DFT results

LDA gives Au8O3S (#111) (+1.6% biaxial strain in the (001) plane, other dimensions held) a mean electron mass of 0.58 electron masses.
PBE gives Hf5CuSn3 (#193) (+2% biaxial strain in the (0001) plane, other dimensions held) a density of states within about 0.4 eV of the Fermi level of 0.718 states/eV per atom.
WC gives a sheet of ZrSnS4 (-0.5% biaxial strain in its plane) an electron affinity of 6.29 eV.
HSE06@PBE predicts that Ga2AlPAs2 (I-4m2) (-1.2% biaxial strain in the (100) plane) has a calculated smallest direct gap of 2.054 eV.